We ran ωB97M-V//r2SCAN+rVV10 on the reaction Si-H* + Ru(cymene)(chd) → Si-Ru(chd)(cymene·H)* (Ru(cymene)(chd) = (1,3-cyclohexadiene)(p-cymene)ruthenium) on H-capped silicon (100)-(2×1) surface, one H on each atom of the dimers (supercell area of 1.18 nm²) (remark: r2SCAN+rVV10 missed its lab check on barriers; a higher saddle may lie on the way; a lower path may exist) and found that its transition-state energy relative to the separated reactants is 0.59 eV.
When the cleavage of the Si–H bond in the Si(GeH₃)(OH)₂–H cluster model of SiGe by HF₂⁻ in aqueous solution (microsolvated by 3 extra waters, 1 mol/L etchant, associative route) is calculated with LC-ωPBE-D3(BJ)/SMD//B3LYP-D4 (remark: this method missed its lab check), the G(reactant complex) − G(separated reactants) at 25 °C is 14.2 kJ/mol, the Gibbs free energy of the first transition state (Si-F bond formation and 2 H transfers) relative to the separated reactants at 25 °C is 57.6 kJ/mol, the free energy of the adduct intermediate relative to the isolated reactants at 25 °C is 29.7 kJ/mol, the free energy of the Si–H cleavage/H-transfer transition state TS2 at 25 °C relative to the reactants at infinite separation is 62.4 kJ/mol and the G(product complex) − G(separated reactants) at 25 °C is -75.8 kJ/mol.
When the removal of one surface atom as Ru(g) on S-covered Ru(0001) at a coverage of 7.9 S atoms/nm², starting from the clean surface (cell area 0.76 nm²) is calculated with rev-vdW-DF2//r2SCAN+rVV10 (remark: not checked against measurements; an upper bound), the removal energy of the most easily removed site found, with surface species providing any ligands is 8.37 eV.
When SiH2(NEt2)2 adsorbed on bare CoSi2(111), ending in a Si-Co-Si trilayer (coverage 0.91 × 10¹⁴ cm⁻², molecular state) is calculated with r2SCAN+rVV10 (remark: partly dissociated, with a bond stretched by over 18%; at best metastable, as a reacted form is lower in r2SCAN+rVV10), the shortest adsorbate–surface Si–Co distance is 2.33 angstrom, the shortest adsorbate–surface N–Si distance is 1.86 angstrom, the largest Si-N bond length change, adsorbed minus free molecule is 0.366 angstrom, the largest C-N bond length change, adsorbed minus free molecule is 0.032 angstrom and the largest Si-H bond length change, adsorbed minus free molecule is -0.011 angstrom.